{"compound": "ilmenite NiTiO3", "space_group": "R-3", "method": "PBE+U", "highest Γ phonon frequency (with NAC) [cm-1]": 745}